{"formula": "CoSrO2F", "sg": "No. 2", "xc": "r2SCAN+U", "formation energy [eV per atom]": -2.50}
{"formula": "YGa3N4", "sg": "Pca21", "xc": "DFT (r2SCAN)", "formation energy [eV per atom]": -0.92}